First-principles data

PBE+D4 gives Cd4SiS6 [Cc, no. 9] (+1.5% shear deformation between [010] and [001]) an orientationally averaged effective hole mass (harmonic average) of 1.331 mₑ.

DFT-PBEsol predicts that Y2InGaO6 [P-6m2, no. 187] (+2% biaxial strain parallel to (0001)) has an orientationally averaged effective hole mass (harmonic average) of 1.080 mₑ, a strain-induced change in total energy of 6.490 meV/atom and a ⟨σ∥⟩ (tension positive) of 3.957 GPa.

DFT-PBE predicts that NaSnP [P63mc, no. 186] (+3% biaxial (10-10) strain at constant perpendicular cell length) (remark: doubtful) has an orientationally averaged effective hole mass (harmonic average) of 0.479 mₑ.

DFT-PBE predicts that Al5GaAs4Sb2 [P1, no. 1] has an orientationally averaged effective hole mass (harmonic average) of 0.174 mₑ.